Computed values

[r²SCAN] Pt2Ni2SiGe3 [Pm, no. 6], (010)-plane biaxial strain: +3%: calculated band gap Eg = 0.0 eV